Computed values

At the r2SCAN+rVV10 level, a top Co atom (originally bonded to 5 Cl) carrying 2 hfac (the surface has 2 Cl fewer) on CoCl2(10-14) (1.49 nm² cell) (remark: crowded by its periodic images) shows a Bader charge of the Co atom of 1.36 e, a total Bader charge of the ligands of -1.51 e, an outward displacement of the Co atom of 0.38 Å, a length of the Co atom's shortest bond to the surface of 2.40 Å and a number of the Co atom's remaining bonds to the surface of 3.
According to r2SCAN+rVV10, a top Co atom (originally bonded to 5 O) carrying 2 HCOO (the surface has 2 H on its O atoms) on clean CoO(100) slab (A = 1.42 nm² per surface cell) (remark: a structure isn't fully relaxed) has a Bader charge of the Co atom of 1.23 e, a total Bader charge of the ligands of -1.50 e, an outward displacement of the Co atom of 0.83 Å, a length of the Co atom's shortest bond to the surface of 1.91 Å and a number of the Co atom's remaining bonds to the surface of 2.